Crystal; System; Functional; Remark; Result
CH3CH2OH(ads) → CH3CHOH(ads) + H(ads) on Mo(110) at a CH2CHCH2 precoverage of 2.7 nm⁻²; 1.12 nm² surface supercell; harmonic transition-state theory on RPBE//rev-vdW-DF2; the reactant is unbound in this method, so this means little; "log10 of the forward rate constant in s⁻¹ (200 °C) 5.3; log10 of the forward rate constant in s⁻¹ (300 °C) 6.6; log10 of the forward rate constant in s⁻¹ (400 °C) 7.6"
reaction Ir(MeCp)(cod)* → Ir(cyclo[C(CH2)CHCHCHCH])(cod)* + H* on Ir(211); cod: 1,5-cyclooctadiene; harmonic transition-state theory on optB88-vdW//rev-vdW-DF2; "the same calculation in rev-vdW-DF2 missed its lab check on barriers; an adsorbate's ring lies on the surface, and has nearly left its metal"; "log10 of the forward rate constant in s⁻¹ (200 °C) 7.0; log10 of the forward rate constant in s⁻¹ (300 °C) 8.0; log10 of the forward rate constant in s⁻¹ (400 °C) 8.8; log10 of the backward rate constant in s⁻¹ (300 °C, per site at unit coverages) -0.2"
N2H4* → 2 NH2* step on Rh(111) bearing an adlayer of 9.9 CO/nm²; 1.01 nm² surface supercell; harmonic transition-state theory on RPBE//rev-vdW-DF2; -; "log10 of the forward rate constant in s⁻¹ (200 °C) 2.3; log10 of the forward rate constant in s⁻¹ (300 °C) 4.3; log10 of the forward rate constant in s⁻¹ (400 °C) 5.8; log10 of the backward rate constant in s⁻¹ (300 °C, per site at unit coverages) 1.7"
reaction Ru(C6H6)(chd)* → Ru(chd)* + C6H6* on Ru(10-15) precovered with 5.9 CO per nm²; 1.69 nm² cell, chd: 1,3-cyclohexadiene; harmonic transition-state theory on rev-vdW-DF2; "this method missed its lab check on clean surfaces' barriers; an adsorbate's ring lies on the surface, and has nearly left its metal; the barrier may be too high, as the path starts above the reactants' lowest state; may be too fast, as any rise to the separated fragments isn't counted"; "log10 of the forward rate constant in s⁻¹ (200 °C) 7.4; log10 of the forward rate constant in s⁻¹ (300 °C) 8.4; log10 of the forward rate constant in s⁻¹ (400 °C) 9.1"